Simulation summary

Formula; Space group; Case; Functional; Calculated band gap [eV]
rhombohedral AlIn₄P₃Sb₂; R3m; (010) surface plane, 8.6 Å thick layer; HSE06+D3(BJ); 1.62
rhombohedral Sb₂Se₂SnTe₂; R3m; -; HSE06 hybrid DFT; 0.22